Computed values

Task: estimate the DFT (r2SCAN) result for B on the C site (site 3 of 6) in Nb$_3$ZrSi$_2$C$_6$ (space group P3m1, No. 156) (1 out of 18).
Answer: substitution energy 1.00 eV

Q: What does DFT-PBEsol give for Fe on the Re site in ReThB$_4$ (space group Cmmm, No. 65) (1 out of 4)?
A: The substitution energy is 0.17 eV.

Task: estimate the DFT (r2SCAN) result for C on the P site (site 4 of 5) in B$_6$P$_5$As (space group Cm, No. 8) (1 out of 15) (remark: doubtful).
Answer: substitution energy 2.46 eV

Q: What does vdW-DF-C09 give for S substituting for Se in rock-salt SrSe (space group Fm-3m) (1 in 16) (remark: doubtful: it includes the strain energy of another functional's geometry)?
A: The substitution energy is -0.33 eV.

Q: What does DFT (r2SCAN) give for Cu on the Ni site in NiCo$_3$Si$_8$ (space group Pm-3m, No. 221) (1 out of 4) (remark: doubtful)?
A: The substitution energy is 1.37 eV.

Task: estimate the DFT-PBEsol result for Sb on the Ge site in GeCS$_4$ (space group I-4, No. 82) (1 out of 5).
Answer: substitution energy 1.47 eV

Task: estimate the MACE-MPA-0+D3(BJ) (machine-learned potential) result for O on the N site (next to 1 Al and 5 Sc) in ordered Sc$_{0.75}$Al$_{0.25}$N (space group I4/mmm, No. 139) (1 out of 16).
Answer: substitution energy -3.30 eV

Q: What does WC give for Cd on the Zn site (next to 3 Se and 1 Te) in ordered ZnSe$_{0.5}$Te$_{0.5}$ (space group P3m1, No. 156) (1 out of 18) (remark: doubtful: it includes the strain energy of another functional's geometry)?
A: The substitution energy is 0.05 eV.